Simulation summary

GGA-PBEsol run on ordered Zr0.4Ti0.6N(010) slab (Immm), 4.4 Å film finished: E_vac − EF = 2.7 eV
GGA-PBEsol run on Mg3Y3Au2Cu intermetallic (P-62m), (10-10) surface plane, 6.5 Å film finished: E_vac − EF = 3.2 eV
WC run on Ca2Fe2Ge2N (C2/m), (010) surface, 5.9 Å film finished: E_vac − EF = 3.4 eV
GGA-PBEsol run on SrZn intermetallic, (001) thin film, about 12 Å thick finished: E_vac − EF = 2.8 eV